rev-vdW-DF2//r²SCAN+rVV10 gives 1,3-butadiene adsorbed on hydroxylated α-Al2O3(0001), with 15.3 bridging OH per nm² (coverage 0.73 per nm², intact) (remark: not checked against measurements) an adsorption energy, defined as E(adsorbate/surface) − E(surface) − E(free adsorbate) of -0.42 eV.
r²SCAN+rVV10 gives SiMe3(NHSiMe3) adsorbed on bare cubic TaN(100), distorted (coverage 0.65 per nm², intact) (remark: this method missed its lab check; the thin slab distorts; the surface is metastable, as it has a lower form; at best metastable, as a reacted form is lower in r2SCAN+rVV10) an adsorption energy, defined as E(adsorbate/surface) − E(surface) − E(free adsorbate) of -1.21 eV.
ωB97M-V//r²SCAN+rVV10 predicts that N2O adsorbed on the hydroxylated monoclinic HfO2 (-111) surface (2.3 terminal OH/nm² and 2.3 bridging OH/nm²) (coverage 0.76 per nm², intact) (remark: not checked against measurements) has an adsorption energy, defined as E(adsorbate/surface) − E(surface) − E(free adsorbate) of -0.70 eV.
r²SCAN+rVV10 predicts that ZrCl4 adsorbate on a fluorinated wurtzite-type ZnO(10-10) slab, 11.9 F atoms/nm² (coverage 0.75 per nm², intact) (remark: not checked against measurements; the surface is metastable, as it has a lower form; at best metastable, as a reacted form is lower in r2SCAN+rVV10; a bond of the surface opens) has an adsorption energy, defined as E(adsorbate/surface) − E(surface) − E(free adsorbate) of -2.50 eV.
r²SCAN+rVV10 predicts that SF6 adsorbed on α-quartz SiO2(0001) with 9.7 geminal silanols per nm² (coverage 0.70 per nm², intact) (remark: this method missed its lab check) has an adsorption energy, defined as E(adsorbate/surface) − E(surface) − E(free adsorbate) of -0.29 eV.
r²SCAN+rVV10//rev-vdW-DF2 predicts that CH3CH(CH3)NCCHNC(CH3)CH3 on Co/Si-terminated CoSi(100) (remark: the same calculation in rev-vdW-DF2 missed its lab check; the slab's lower magnetic state isn't used) has an energy of adsorption (negative = exothermic) of -4.07 eV and an energy of formation from CH4(g), NH3(g) and H2(g) of 7.02 eV.
rev-vdW-DF2 predicts that atomic I adsorbed on Si-terminated C54-TiSi2(111) precovered with 17.6 Si per nm² (1.36 nm² cell) (remark: this method missed its lab check on clean surfaces; the surface itself rearranges; the layer rearranges into a lower form than its reference; the layer has a lower arrangement that the search missed; the search may have missed a lower arrangement of the layer) has an energy of adsorption (negative = exothermic) of -2.92 eV and an adsorption energy difference from the bare surface (positive if weaker) of -0.46 eV.
rev-vdW-DF2//r²SCAN+rVV10 gives atomic F adsorbed on GaN(0001), with three F for every four top Ga atoms (coverage 0.95 per nm²) (remark: not checked against measurements; a self-trapped state could be lower; the gap nearly closes, so it's sensitive to the cell and method; the slab has an unscreened polarization field; a bond of the surface opens) an adsorption energy, defined as E(adsorbate/surface) − E(surface) − E(free adsorbate) of -3.09 eV and an adsorption energy using one-half the total energy of free F2 as the zero of -1.91 eV.
optB88-vdW//rev-vdW-DF2 predicts that CH3NC(CH3)NCH2 on Al/Ni-terminated NiAl(110) (remark: the same calculation in rev-vdW-DF2 missed its lab check) has an energy of adsorption (negative = exothermic) of -2.41 eV and an energy of formation from CH4(g), NH3(g) and H2(g) of 3.62 eV.
r²SCAN+rVV10 predicts that WCl5 on free-standing graphene (coverage 0.77 per nm², intact) (remark: not checked against measurements) has an adsorption energy, defined as E(adsorbate/surface) − E(surface) − E(free adsorbate) of -0.52 eV.
r²SCAN+rVV10 predicts that Pt(MeCp)Me3 adsorbed on β-Si3N4(0001) with 6.0 F and 6.0 NH per nm² (coverage 0.67 per nm², intact) (remark: not checked against measurements) has an adsorption energy, defined as E(adsorbate/surface) − E(surface) − E(free adsorbate) of -0.60 eV.
r²SCAN+rVV10//rev-vdW-DF2 predicts that Ru(acac)2(CO)2 adsorbed on Ru(0001) precovered with 5.7 NH per nm² (1.59 nm² cell, acac: acetylacetonate) (remark: the same calculation in rev-vdW-DF2 missed its lab check on clean surfaces) has an energy of adsorption (negative = exothermic) of -2.83 eV and an adsorption energy difference from the bare surface (positive if weaker) of 0.87 eV.
r²SCAN+rVV10 predicts that pyridine adsorbed on hydroxylated bixbyite Y2O3(111), with 3.1 bridging OH per nm² (coverage 0.52 per nm², intact) (remark: not checked against measurements) has an adsorption energy, defined as E(adsorbate/surface) − E(surface) − E(free adsorbate) of -1.10 eV.
HSE06-D3//r²SCAN+rVV10 predicts that GaMe3 adsorbed on Si(100)-(2×1), with one OH and one H on each dimer, and every OH on the same side of the row (coverage 0.85 per nm², intact) (remark: not checked against measurements) has an adsorption energy, defined as E(adsorbate/surface) − E(surface) − E(free adsorbate) of -0.89 eV.
r²SCAN+rVV10//rev-vdW-DF2 predicts that adsorbed Mo(CO)6 on Si-terminated tetragonal MoSi2(112) (remark: the same calculation in rev-vdW-DF2 missed its lab check; some starts fell apart, so it may be short-lived) has an energy of adsorption (negative = exothermic) of -0.63 eV and an E_form using solid Mo and CH4, H2O and H2 gases as references of 12.54 eV.
rev-vdW-DF2//r²SCAN+rVV10 gives thiophene adsorbed on bare Ge(100), with buckled dimers (p(2×2)) (coverage 0.78 per nm², intact) (remark: the same calculation in r2SCAN+rVV10 missed its lab check) an adsorption energy, defined as E(adsorbate/surface) − E(surface) − E(free adsorbate) of -0.79 eV.
r²SCAN+rVV10//rev-vdW-DF2 gives NiCp2 adsorbed on Ni/Si-terminated NiSi(111) precovered with 1.3 (Cp) per nm² (1.54 nm² cell) (remark: the same calculation in rev-vdW-DF2 missed its lab check on clean surfaces) an energy of adsorption (negative = exothermic) of -1.39 eV and an adsorption energy difference from the bare surface (positive if weaker) of 0.38 eV.
RPBE//rev-vdW-DF2 gives Al(CH3)Br2 adspecies on the Al termination of Al3Ta(110) (remark: the same calculation in rev-vdW-DF2 missed its lab check) an energy of adsorption (negative = exothermic) of -1.19 eV and an E_form using solid Al and HBr, CH4 and H2 gases as references of -2.61 eV.
HSE06-D3//r²SCAN+rVV10 predicts that OH adsorbed on fluorinated rutile TiO2(110), with 5.2 terminal F and 5.2 bridging F per nm² (coverage 0.87 per nm², intact) (remark: not checked against measurements; the program warned about an electronic state; a self-trapped state could be lower; the gap nearly closes, so it's sensitive to the cell and method; depends on the slab's thickness; the surface is metastable, as it has a lower form; a bond of the surface opens) has an adsorption energy, defined as E(adsorbate/surface) − E(surface) − E(free adsorbate) of -0.33 eV.
vdW-DF2 gives atomic Br adsorbed on clean Rh(111) (coverage 1.01 per nm²) (remark: the same calculation in r2SCAN+rVV10 missed its lab check) an adsorption energy, defined as E(adsorbate/surface) − E(surface) − E(free adsorbate) of -2.82 eV and an adsorption energy using one-half the total energy of free Br2 as the zero of -1.77 eV.
RPA+rSE@PBEsol//r²SCAN+rVV10 gives MeNH2 adsorbed on hydroxylated monoclinic ZrO2(-111), with 4.5 bridging OH per nm² (coverage 0.75 per nm², intact) (remark: not checked against measurements; a bond of the surface opens) an adsorption energy, defined as E(adsorbate/surface) − E(surface) − E(free adsorbate) of -1.27 eV.
vdW-DF2 predicts that RuO4 on clean RuO2(110) (coverage 0.85 per nm², intact) (remark: the same calculation in r2SCAN+rVV10 missed its lab check) has an adsorption energy, defined as E(adsorbate/surface) − E(surface) − E(free adsorbate) of -2.18 eV.
rev-vdW-DF2 predicts that cod adsorbed on Cu(111) (cod: 1,5-cyclooctadiene) (remark: this method missed its lab check) has an energy of adsorption (negative = exothermic) of -0.71 eV and a ΔE_f [CH4(g)/H2(g) reference] of 7.48 eV.
r²SCAN+rVV10 gives trisilylamine adsorbed on fluorinated β-Ga2O3(010), with 2.9 terminal F and 8.7 bridging F per nm² (coverage 0.73 per nm², intact) (remark: not checked against measurements; the surface is metastable, as it has a lower form; at best metastable, as a reacted form is lower in r2SCAN+rVV10) an adsorption energy, defined as E(adsorbate/surface) − E(surface) − E(free adsorbate) of -1.31 eV.
rev-vdW-DF2 gives CH3NC(CH3)NCH2 adsorbed on Al/Rh-terminated RhAl(110) (remark: this method missed its lab check) an energy of adsorption (negative = exothermic) of -2.60 eV and an energy of formation from CH4(g), NH3(g) and H2(g) of 3.54 eV.
rev-vdW-DF2 predicts that HI adsorbed on bare RuAl(110) (coverage 1.00 per nm², intact) (remark: the same calculation in r2SCAN+rVV10 missed its lab check; at best metastable, as a reacted form is lower in r2SCAN+rVV10) has an adsorption energy, defined as E(adsorbate/surface) − E(surface) − E(free adsorbate) of -0.81 eV.
r²SCAN+rVV10//rev-vdW-DF2 gives CH2CO adsorbed on Ni(111) (remark: the same calculation in rev-vdW-DF2 missed its lab check) an energy of adsorption (negative = exothermic) of -1.65 eV and an energy of formation from CH4(g), H2O(g) and H2(g) of 2.64 eV.
optB88-vdW//rev-vdW-DF2 gives SiH3F* on the Ni-terminated δ-Ni2Si(100) surface (axes b < a < c) (remark: the same calculation in rev-vdW-DF2 missed its lab check) an energy of adsorption (negative = exothermic) of -1.65 eV and an energy of formation from HF(g), SiH4(g) and H2(g) of -2.81 eV.
r²SCAN+rVV10//rev-vdW-DF2 gives SiH3Cl adsorbed on Si-terminated PtSi(011) (axes b < a < c) (remark: the same calculation in rev-vdW-DF2 missed its lab check) an energy of adsorption (negative = exothermic) of -0.35 eV and an energy of formation from SiH4(g), HCl(g) and H2(g) of -1.14 eV.
r²SCAN+rVV10 predicts that SiMe3Cl adsorbed on bare Si0.5Ge0.5(100), with buckled dimers (p(2×2)) (coverage 0.82 per nm², intact) (remark: this method missed its lab check; one random arrangement of the alloy; at best metastable, as a reacted form is lower in r2SCAN+rVV10) has an adsorption energy, defined as E(adsorbate/surface) − E(surface) − E(free adsorbate) of -0.68 eV.
rev-vdW-DF2//r²SCAN+rVV10 gives iPrOH adsorbed on bare rutile SnO2(110) (coverage 0.78 per nm², intact) (remark: depends on the slab's thickness) an adsorption energy, defined as E(adsorbate/surface) − E(surface) − E(free adsorbate) of -1.81 eV.
rev-vdW-DF2 predicts that atomic F adsorbed on clean Pt(111) (coverage 0.94 per nm²) (remark: the same calculation in r2SCAN+rVV10 missed its lab check) has an adsorption energy, defined as E(adsorbate/surface) − E(surface) − E(free adsorbate) of -3.10 eV and an adsorption energy using one-half the total energy of free F2 as the zero of -1.92 eV.